## surface of HO–Si–Si(O)–F dimers strained by +0.5%
DFT-PBE results
strain and crowding energy: 0.90 eV per dimer